Calculated properties

## Pb2CdPtO6 [Cmmm]
r2SCAN results
saturation magnetization: 0.010 T
spin polarization at EF: -41 %

## HfTi2Te [Pnma]
r2SCAN results
saturation magnetization: 0.003 T
spin polarization at EF: 0.0 %

## Zr3Mn2Ag [P4/mmm]
r2SCAN results
saturation magnetization: 0.49 T
spin polarization at EF: 3 %

## Pd7O8 [Pm-3]
r2SCAN results
saturation magnetization: 0.21 T
spin polarization at EF: -1 %

## Rb3Np3ZrS8 [R-3m]
r2SCAN+rVV10 results
saturation magnetization: 0.32 T

## Rb2PtAs [Cmcm]
r2SCAN+rVV10 results
saturation magnetization: 0.051 T
spin polarization at EF: -42 %

## Sr8In2Sn [C2/m]
r2SCAN results
saturation magnetization: 0.050 T
spin polarization at EF: 80 %

## Rh4Pt4In [I4/mmm]
r2SCAN results
saturation magnetization: 0.079 T
spin polarization at EF: -13 %